Formula	System	Functional	O-Si distance in the transition state (breaking bond) [Å]	Magnitude of the transition state's imaginary frequency (rigid slab) [cm-1]	Net Bader charge on the adsorbate in the transition state [e]	Zero-point correction to the forward barrier [eV]
surface reaction SiHOC(CH3)(CHC(CH3)(O))_ads → acac_ads + SiH_ads on Ru(10-11)	acac: acetylacetonate	rev-vdW-DF2	2.37	88	-0.53	-0.03